DFT results

| Compound | Space group | System | Theory | Remark | Result |
|---|---|---|---|---|---|
| alpha-Al2O3 | - | fluorine substituting for oxygen next to an interstitial hydrogen atom, in its lowest form at each charge | DD-r2SCAN | the pair may not be bound; not checked against measurements | ΔV_rel (q = +2, E_F = E_V) 6.5 Å3; relaxation volume of the defect with charge +2, electron chemical potential at the CBM 22.6 Å3; linear strain dependence of the formation energy under in-plane biaxial tension on (001), defect charge +2, Fermi level pinned at the valence band edge 69 meV/%; dE_f/dε for uniaxial stress ∥ [100] (ε > 0 in tension, q = +2, E_F = E_VBM, min. over orientations) 13 meV/%; formation energy change per unit tensile strain under [100] uniaxial stress, highest value over orientations, q = +2, E_F at the valence band maximum 32 meV/% |
| Ta | No. 229 | substitutional calcium atom | r²SCAN | - | relaxation volume V_rel calculated with a supercell of 216 lattice sites 8.8 Å3; nearest defect atom–Ta distance 2.99 Å; net atomic charge of the Ca defect atom from Bader analysis 1.11 e |